Calculated properties

Crystal	Space group	System	Theory	Result	observed
Al5NiTi2	P2	at 4 GPa	PBEsol	lattice parameter a 4.679 Å; b 5.489 Å; lattice parameter c 4.748 Å; density ρ 4.128 g/cm³; ⟨d_NN⟩ 2.639 Å; d_min(Ti–first shell) 2.620 Å	-
Nb2VTaO10	P1	-	PBE	lattice parameter a 5.510 Å; b 5.511 Å; lattice parameter c 6.646 Å; density ρ 4.964 g/cm³; ⟨d_NN⟩ 1.817 Å; d_min(Nb–first shell) 1.782 Å	-
ordered Ba0.5Ca0.5Sb2	Pm	-	PBE	lattice parameter a 4.857 Å; b 4.377 Å; lattice parameter c 9.497 Å; density ρ 5.605 g/cm³; ⟨d_NN⟩ 3.121 Å; lattice angle β of the conventional cell 102.9 degrees	-
PtSiCSn	P3m1	-	rev-vdW-DF2	lattice parameter a 3.265 Å; lattice parameter c 14.09 Å; density ρ 9.037 g/cm³; ⟨d_NN⟩ 2.139 Å; d_min(Sn–first shell) 2.153 Å; distance from Sn to its farthest first-shell neighbor 2.220 Å	-
LiMn2InTe4	I-42m	-	PBE	lattice parameter a 6.364 Å; lattice parameter c 12.68 Å; density ρ 4.797 g/cm³; ⟨d_NN⟩ 2.731 Å	-
Nb2TaZrN4	P3m1	+1.2% biaxial strain in the (0001) plane	r2SCAN	lattice parameter a 3.045 Å; lattice parameter c 11.11 Å; density ρ 9.566 g/cm³; ⟨d_NN⟩ 2.221 Å; d_min(N–first shell) 2.195 Å; distance from N to its farthest first-shell neighbor 2.293 Å	-
ordered Hf0.5Ti0.5NbC2	C2/m	+2.4% biaxial strain in the (001) plane	PBEsol	lattice parameter a 10.70 Å; b 3.223 Å; lattice parameter c 5.387 Å; density ρ 8.351 g/cm³; ⟨d_NN⟩ 2.198 Å; d_min(Hf–first shell) 2.250 Å	-
PtSn2Se6	P-3m1	at 3 GPa	PBE+D3(BJ)	lattice parameter a 3.796 Å; lattice parameter c 15.88 Å; density ρ 7.595 g/cm³; ⟨d_NN⟩ 2.646 Å; d_min(Se–first shell) 2.522 Å; distance from Se to its farthest first-shell neighbor 2.709 Å	-
Sn2TiS4Se2	P-3m1	-0.8% biaxial strain in the (0001) plane	PBE+D3(BJ)	lattice parameter a 3.608 Å; lattice parameter c 17.51 Å; density ρ 4.807 g/cm³; ⟨d_NN⟩ 2.557 Å; d_min(Sn–first shell) 2.569 Å; distance from Sn to its farthest first-shell neighbor 2.668 Å	-
Sb2SeTe2	-	two-dimensional crystal	PBEsol	lattice parameter a 4.160 Å; ⟨d_NN⟩ 2.935 Å; thickness between the outermost atoms 7.219 Å	-
Co6WTa	P-6m2	-2.4% biaxial strain in the (11-20) plane	PBEsol	lattice parameter a 5.002 Å; lattice parameter c 3.967 Å; density ρ 13.58 g/cm³; ⟨d_NN⟩ 2.423 Å; d_min(Ta–first shell) 2.497 Å; distance from Ta to its farthest first-shell neighbor 2.587 Å	-
cubic spinel Ga2ZnO4	-	-	PBEsol	lattice parameter a 8.346 Å; density ρ 6.143 g/cm³; ⟨d_NN⟩ 1.978 Å; d_min(O–first shell) 1.970 Å; distance from O to its farthest first-shell neighbor 1.997 Å	a = 8.37 Å (spinel), density 6.15 g/cm³